Computed values

r²SCAN0 run on H4MnAs3NS6 (space group R3), +2.25% biaxial strain in the (0001) plane finished: magnetic moment = 0.33 μB/atom
PBEsol run on MoBaSe3 (space group P6_3/mmc), at 1 GPa finished: magnetic moment = 0.26 μB/atom
PBEsol run on CoFeTi2 (space group P4/mmm), on the lattice of Ti2FeIr finished: magnetic moment = 0.23 μB/atom
r²SCAN+SOC run on VSrSb2 (space group R-3m) finished: magnetic moment = 0.37 μB/atom